## ferroelectric orthorhombic hafnium oxide, tantalum-zirconium pair (Ta_{Hf}–Zr_{Hf}), charge -1, spin 1, about C1 symmetry, nucleus: Ta with 7 O at 2.12 to 2.30 Å, part of the defect and with the most spin
DD-PBE0 on HSE06 geometries results
remark: the electron may be partly the host's own
net spin within the atom's Voronoi cell: 1.282 electrons

## 4H-silicon carbide (P63mc), gallium-carbon pair (Ga_{Si}–C_{i}), 4H polytype, charge 0, spin 1/2, on the quasi-cubic site of Si, about Cs symmetry, nucleus: Si with 5 C at 1.84 to 1.98 Å, 1.97 Å from the atom with the most spin
r2SCAN on HSE06 geometries results
net spin within the atom's Voronoi cell: 0.044 electrons